Computed values

When a Ga atom (bonded to 4 O; 3.84 Å from the defect) at an O vacancy (charge +2; the missing O was bonded to 1 In, 1 Ga and 2 Zn; nearest metals In at 2.2 Å, Zn at 2.3 Å, Ga at 2.5 Å, Zn at 2.6 Å and In at 3.6 Å) in amorphous In-Ga-Zn oxide (In:Ga:Zn = 3:2:1) is calculated with r²SCAN (remark: not checked against measurements; a learned potential made the glass; includes a lasting rearrangement of the glass; without the cell's charged background, about 0.2 eV higher per unit of positive charge; with the core hole its sign may differ), the initial-state Ga 1s binding-energy shift (relative to its element's mean in the defect-free film) is -0.14 eV and the initial-state Ga 1s binding-energy shift (relative to the same atom without the defect) is 0.05 eV. When a Ga atom (bonded to 4 O; to 5 O without the defect; 2.58 Å from the defect) at an O vacancy with one H 2.0 Å away (charge -1; as H on metal; the missing O was bonded to 1 In and 2 Ga; the metals nearest to the vacant site are In at 1.5 Å, Ga at 2.0 Å, Ga at 2.6 Å, Zn at 3.3 Å and Ga at 3.4 Å) in amorphous mixed oxide of indium, gallium and zinc in the atomic proportions 2:3:1 is calculated with r²SCAN (remark: not checked against measurements; a learned potential made the glass; it may ionize in a larger cell; metals trap two of the electrons, and in HSE06 such forms are almost never as stable as charge +1; without the cell's charged background, about 0.2 eV higher per unit of positive charge; with the core hole its sign may differ), the initial-state Ga 1s binding-energy shift (relative to its element's mean in the defect-free film) is -0.37 eV and the initial-state Ga 1s binding-energy shift (relative to the same atom without the defect) is 0.08 eV. When a Ga atom (bonded to 4 O; 3.42 Å from the defect) at an O vacancy holding two H (charge 0; as two H on metals; the missing O was bonded to 2 In and 1 Ga; nearest metals Ga at 1.9 Å, Ga at 2.7 Å, In at 2.9 Å, Ga at 3.2 Å and In at 3.3 Å) in a-In-Ga-O (cation ratio In:Ga = 1:2) is calculated with r²SCAN (remark: not checked against measurements; a learned potential made the glass; with the core hole its sign may differ), the initial-state Ga 1s binding-energy shift (relative to its element's mean in the defect-free film) is -0.82 eV and the initial-state Ga 1s binding-energy shift (relative to the same atom without the defect) is -0.23 eV. We ran r²SCAN on a Ga atom (bonded to 4 O; 3.99 Å from the defect) at interstitial H (charge -1; as a hydroxyl; nearest metals Zn at 2.3 Å, Ga at 2.4 Å, Ga at 2.5 Å, Zn at 2.6 Å and Ga at 3.3 Å) in a-Ga-Zn-O (cation ratio Ga:Zn = 2:1) (remark: not checked against measurements; a learned potential made the glass; it may ionize in a larger cell; metals trap two of the electrons; without the cell's charged background, about 0.2 eV higher per unit of positive charge; with the core hole its sign may differ) and found that its initial-state Ga 1s binding-energy shift (relative to its element's mean in the defect-free film) is 0.45 eV and its initial-state Ga 1s binding-energy shift (relative to the same atom without the defect) is 0.08 eV. When a Ga atom (with a share of the trapped electrons; neighbours O at 1.94, 1.95, 1.97 and 2.19 Å; nearest metal In at 2.81 Å; 1.69 Å from the defect) at an O vacancy with one H 2.6 Å away (charge -1; as H on metal; the missing O was bonded to 3 In and 1 Zn; the metals nearest to the vacant site are Ga at 1.7 Å, In at 1.7 Å, In at 2.5 Å, In at 2.9 Å and Zn at 3.2 Å) in amorphous mixed oxide of indium, gallium and zinc in the atomic proportions 4:1:1 is calculated with r²SCAN (remark: not checked against measurements; a learned potential made the glass; metals trap two of the electrons, and in HSE06 such forms are almost never as stable as charge +1; without the cell's charged background, about 0.2 eV higher per unit of positive charge; with the core hole its sign may differ), the initial-state Ga 1s binding-energy shift (relative to its element's mean in the defect-free film) is 0.21 eV and the initial-state Ga 1s binding-energy shift (relative to the same atom without the defect) is 0.23 eV. When a Ga atom (bonded to 4 O; 3.94 Å from the defect) at an O vacancy (charge +2; the missing O was bonded to 2 Ga and 1 Zn; nearest metals Ga at 1.6 Å, Ga at 2.0 Å, Zn at 2.4 Å, Ga at 3.3 Å and Zn at 3.3 Å) in amorphous mixed oxide of indium, gallium and zinc in the atomic proportions 1:3:6 is calculated with r²SCAN (remark: not checked against measurements; a learned potential made the glass; includes a lasting rearrangement of the glass; without the cell's charged background, about 0.2 eV higher per unit of positive charge; with the core hole its sign may differ), the initial-state Ga 1s binding-energy shift (relative to its element's mean in the defect-free film) is 0.70 eV and the initial-state Ga 1s binding-energy shift (relative to the same atom without the defect) is 0.69 eV. We ran r²SCAN on a Ga atom (bonded to 4 O; 3.89 Å from the defect) at an O vacancy with one H 3.7 Å away (charge -1; as H on metal; the missing O was bonded to 1 In, 1 Ga and 1 Zn; the metals nearest to the vacant site are In at 2.2 Å, In at 2.6 Å, Ga at 3.3 Å, Zn at 3.6 Å and Ga at 3.8 Å) in amorphous mixed oxide of indium, gallium and zinc in the atomic proportions 2:1:1 (remark: not checked against measurements; a learned potential made the glass; it may ionize in a larger cell; metals trap two of the electrons, and in HSE06 such forms are almost never as stable as charge +1; includes a lasting rearrangement of the glass; without the cell's charged background, about 0.2 eV higher per unit of positive charge; with the core hole its sign may differ) and found that its initial-state Ga 1s binding-energy shift (relative to its element's mean in the defect-free film) is 0.33 eV and its initial-state Ga 1s binding-energy shift (relative to the same atom without the defect) is 0.08 eV. When a Ga atom (bonded to 4 O; 2.53 Å from the defect) at an O vacancy holding two H (charge 0; as two H on metals; the missing O was bonded to 1 Ga and 3 Zn; nearest metals Zn at 1.9 Å, Zn at 2.0 Å, Zn at 2.5 Å, Ga at 3.2 Å and Zn at 3.3 Å) in amorphous mixed oxide of indium, gallium and zinc in the atomic proportions 2:1:3 is calculated with r²SCAN (remark: not checked against measurements; a learned potential made the glass; with the core hole its sign may differ), the initial-state Ga 1s binding-energy shift (relative to its element's mean in the defect-free film) is -0.20 eV and the initial-state Ga 1s binding-energy shift (relative to the same atom without the defect) is 0.00 eV. When a Ga atom (with a share of the trapped electrons; neighbours O at 1.91, 2.03, 2.05 and 2.19 Å; nearest metal Ga at 2.51 Å; 1.6 Å from the defect) at an O vacancy (charge 0; the missing O was bonded to 3 Ga; nearest metals Ga at 1.6 Å, Ga at 1.6 Å, Ga at 2.7 Å, Ga at 3.1 Å and Ga at 3.6 Å) in non-crystalline Ga2O3 is calculated with r²SCAN (remark: not checked against measurements; a learned potential made the glass; with the core hole its sign may differ), the initial-state Ga 1s binding-energy shift (relative to its element's mean in the defect-free film) is 0.02 eV and the initial-state Ga 1s binding-energy shift (relative to the same atom without the defect) is -0.13 eV. We ran r²SCAN on a Ga atom (neighbours O at 1.81, 1.81, 1.91 and 2.00 Å; nearest metal In at 2.85 Å; 2.14 Å from the defect) at an O vacancy (charge +2; the missing O was bonded to 2 In and 1 Ga; nearest metals Ga at 2.1 Å, In at 2.4 Å, In at 2.4 Å, Zn at 2.9 Å and In at 3.5 Å) in amorphous mixed oxide of indium, gallium and zinc in the atomic proportions 10:1:1 (remark: not checked against measurements; a learned potential made the glass; without the cell's charged background, about 0.2 eV higher per unit of positive charge; with the core hole its sign may differ) and found that its initial-state Ga 1s binding-energy shift (relative to its element's mean in the defect-free film) is 0.41 eV and its initial-state Ga 1s binding-energy shift (relative to the same atom without the defect) is 0.62 eV. When a Ga atom (with a share of the trapped electrons; neighbours O at 1.90, 1.91 and 1.94 Å; nearest metal Zn at 2.44 Å; 2.34 Å from the defect) at interstitial H (charge -1; as a hydroxyl; nearest metals Ga at 2.3 Å, Ga at 2.5 Å, Ga at 2.5 Å, Zn at 3.0 Å and Zn at 3.5 Å) in amorphous Ga-Zn oxide (Ga:Zn = 1:2) is calculated with r²SCAN (remark: not checked against measurements; a learned potential made the glass; metals trap two of the electrons, and in HSE06 such forms are almost never as stable as charge +1; without the cell's charged background, about 0.2 eV higher per unit of positive charge; with the core hole its sign may differ), the initial-state Ga 1s binding-energy shift (relative to its element's mean in the defect-free film) is -0.40 eV and the initial-state Ga 1s binding-energy shift (relative to the same atom without the defect) is -0.21 eV. When a Ga atom (bonded to 4 O; 2.80 Å from the defect) at interstitial H (charge +1; as a hydroxyl; nearest metals Zn at 2.4 Å, Ga at 2.7 Å, Zn at 2.8 Å, Ga at 2.8 Å and Zn at 2.9 Å) in InGaZnO4 (amorphous, low density, 5.53 g/cm³) is calculated with r²SCAN (remark: not checked against measurements; a learned potential made the glass; without the cell's charged background, about 0.2 eV higher per unit of positive charge; with the core hole its sign may differ), the initial-state Ga 1s binding-energy shift (relative to its element's mean in the defect-free film) is 0.15 eV and the initial-state Ga 1s binding-energy shift (relative to the same atom without the defect) is 0.05 eV. We ran r²SCAN on a Ga atom (bonded to 4 O; 2.73 Å from the defect) at interstitial H (charge -1; as a hydroxyl; nearest metals Ga at 2.4 Å, Zn at 2.5 Å, Zn at 2.5 Å, Ga at 2.6 Å and Ga at 2.7 Å) in a-Ga-Zn-O (cation ratio Ga:Zn = 5:1) (remark: not checked against measurements; a learned potential made the glass; metals trap two of the electrons; includes a lasting rearrangement of the glass; without the cell's charged background, about 0.2 eV higher per unit of positive charge; with the core hole its sign may differ) and found that its initial-state Ga 1s binding-energy shift (relative to its element's mean in the defect-free film) is 0.18 eV and its initial-state Ga 1s binding-energy shift (relative to the same atom without the defect) is 0.11 eV. We ran r²SCAN on a Ga atom (bonded to 4 O; 3.92 Å from the defect) at an O vacancy (charge 0; the missing O was bonded to 3 In; nearest metals In at 1.9 Å, In at 1.9 Å, In at 2.3 Å, Zn at 3.5 Å and Zn at 3.5 Å) in amorphous mixed oxide of indium, gallium and zinc in the atomic proportions 3:1:2 (remark: not checked against measurements; a learned potential made the glass; with the core hole its sign may differ) and found that its initial-state Ga 1s binding-energy shift (relative to its element's mean in the defect-free film) is 0.42 eV and its initial-state Ga 1s binding-energy shift (relative to the same atom without the defect) is 0.01 eV. When a Ga atom (bonded to 4 O; 3.25 Å from the defect) at an O vacancy holding one H (charge -1; as H on metal; the missing O was bonded to 1 In and 2 Ga; nearest metals Ga at 1.7 Å, In at 1.8 Å, Ga at 2.2 Å, Ga at 3.2 Å and Ga at 3.3 Å) in amorphous In-Ga oxide (In:Ga = 1:5) is calculated with r²SCAN (remark: not checked against measurements; a learned potential made the glass; metals trap two of the electrons, and in HSE06 such forms are almost never as stable as charge +1; without the cell's charged background, about 0.2 eV higher per unit of positive charge; with the core hole its sign may differ), the initial-state Ga 1s binding-energy shift (relative to its element's mean in the defect-free film) is -0.12 eV and the initial-state Ga 1s binding-energy shift (relative to the same atom without the defect) is -0.01 eV. When a Ga atom (bonded to 4 O; 3.25 Å from the defect) at interstitial H (charge -1; as H on metal; nearest metals Ga at 1.6 Å, In at 2.0 Å, Ga at 2.7 Å, In at 2.7 Å and Ga at 3.3 Å) in a-In-Ga-O (cation ratio In:Ga = 1:1) is calculated with r²SCAN (remark: not checked against measurements; a learned potential made the glass; usually not the lowest form at this charge; without the cell's charged background, about 0.2 eV higher per unit of positive charge; with the core hole its sign may differ), the initial-state Ga 1s binding-energy shift (relative to its element's mean in the defect-free film) is -0.35 eV and the initial-state Ga 1s binding-energy shift (relative to the same atom without the defect) is -0.06 eV. When a Ga atom (bonded to 5 O; 3.75 Å from the defect) at interstitial H (charge -1; as H on metal; nearest metals In at 1.8 Å, In at 2.0 Å, Zn at 2.4 Å, Zn at 2.7 Å and In at 3.2 Å) in amorphous mixed oxide of indium, gallium and zinc in the atomic proportions 2:1:2 is calculated with r²SCAN (remark: not checked against measurements; a learned potential made the glass; usually not the lowest form at this charge; without the cell's charged background, about 0.2 eV higher per unit of positive charge; with the core hole its sign may differ), the initial-state Ga 1s binding-energy shift (relative to its element's mean in the defect-free film) is -0.29 eV and the initial-state Ga 1s binding-energy shift (relative to the same atom without the defect) is 0.06 eV. When a Ga atom (bonded to 4 O; 2.77 Å from the defect) at interstitial H (charge -1; as a hydroxyl; nearest metals Ga at 2.4 Å, Ga at 2.6 Å, Zn at 2.7 Å, Ga at 2.8 Å and Ga at 2.8 Å) in a-Ga-Zn-O (cation ratio Ga:Zn = 1:1) is calculated with r²SCAN (remark: not checked against measurements; a learned potential made the glass; metals trap two of the electrons; without the cell's charged background, about 0.2 eV higher per unit of positive charge; with the core hole its sign may differ), the initial-state Ga 1s binding-energy shift (relative to its element's mean in the defect-free film) is 0.08 eV and the initial-state Ga 1s binding-energy shift (relative to the same atom without the defect) is 0.01 eV. We ran r²SCAN on a Ga atom (neighbours O at 1.88, 1.96, 1.96 and 2.01 Å; H at 1.66 Å; nearest metal In at 2.95 Å; 1.66 Å from the defect) at an O vacancy with one H 2.8 Å away (charge -1; as H on metal; the missing O was bonded to 3 In and 1 Ga; the metals nearest to the vacant site are Ga at 1.4 Å, In at 2.0 Å, In at 2.5 Å, In at 3.6 Å and Ga at 3.9 Å) in amorphous mixed oxide of indium, gallium and zinc in the atomic proportions 3:1:1 (remark: not checked against measurements; a learned potential made the glass; metals trap two of the electrons, and in HSE06 such forms are almost never as stable as charge +1; without the cell's charged background, about 0.2 eV higher per unit of positive charge; with the core hole its sign may differ) and found that its initial-state Ga 1s binding-energy shift (relative to its element's mean in the defect-free film) is 0.07 eV and its initial-state Ga 1s binding-energy shift (relative to the same atom without the defect) is -0.02 eV. When a Ga atom (neighbours O at 1.80, 1.86, 1.88 and 1.89 Å; nearest metal In at 2.98 Å; 2.52 Å from the defect) at an O vacancy (charge +2; the missing O was bonded to 3 Ga; nearest metals Ga at 2.2 Å, Ga at 2.5 Å, Ga at 2.6 Å, Ga at 2.8 Å and Ga at 3.1 Å) in amorphous In-Ga oxide (In:Ga = 2:1) is calculated with r²SCAN (remark: not checked against measurements; a learned potential made the glass; the structure isn't a minimum in HSE06; without the cell's charged background, about 0.2 eV higher per unit of positive charge; with the core hole its sign may differ), the initial-state Ga 1s binding-energy shift (relative to its element's mean in the defect-free film) is 0.49 eV and the initial-state Ga 1s binding-energy shift (relative to the same atom without the defect) is 0.46 eV. When a Ga atom (bonded to 5 O; 3.86 Å from the defect) at interstitial H (charge +1; as a hydroxyl; nearest metals Zn at 2.4 Å, Ga at 2.6 Å, In at 2.7 Å, Ga at 2.9 Å and Ga at 3.3 Å) in amorphous mixed oxide of indium, gallium and zinc in the atomic proportions 1:4:1 is calculated with r²SCAN (remark: not checked against measurements; a learned potential made the glass; without the cell's charged background, about 0.2 eV higher per unit of positive charge; with the core hole its sign may differ), the initial-state Ga 1s binding-energy shift (relative to its element's mean in the defect-free film) is 0.08 eV and the initial-state Ga 1s binding-energy shift (relative to the same atom without the defect) is 0.02 eV. When a Ga atom (bonded to 4 O; 2.97 Å from the defect) at an O vacancy (charge 0; the missing O was bonded to 2 Ga and 1 Zn; nearest metals Ga at 1.6 Å, Ga at 1.9 Å, Zn at 2.6 Å, Ga at 3.0 Å and Ga at 3.1 Å) in amorphous mixed oxide of indium, gallium and zinc in the atomic proportions 1:2:1 is calculated with r²SCAN (remark: not checked against measurements; a learned potential made the glass; with the core hole its sign may differ), the initial-state Ga 1s binding-energy shift (relative to its element's mean in the defect-free film) is 0.11 eV and the initial-state Ga 1s binding-energy shift (relative to the same atom without the defect) is 0.03 eV. When a Ga atom (bonded to 4 O; 2.92 Å from the defect) at interstitial H (charge -1; as a hydroxyl; nearest metals Zn at 2.3 Å, Zn at 2.3 Å, Zn at 2.4 Å, Zn at 2.6 Å and Zn at 2.9 Å) in a-Ga-Zn-O (cation ratio Ga:Zn = 1:5) is calculated with r²SCAN (remark: not checked against measurements; a learned potential made the glass; it may ionize in a larger cell; metals trap two of the electrons, and in HSE06 such forms are almost never as stable as charge +1; includes a lasting rearrangement of the glass; without the cell's charged background, about 0.2 eV higher per unit of positive charge; with the core hole its sign may differ), the initial-state Ga 1s binding-energy shift (relative to its element's mean in the defect-free film) is -0.05 eV and the initial-state Ga 1s binding-energy shift (relative to the same atom without the defect) is 0.18 eV.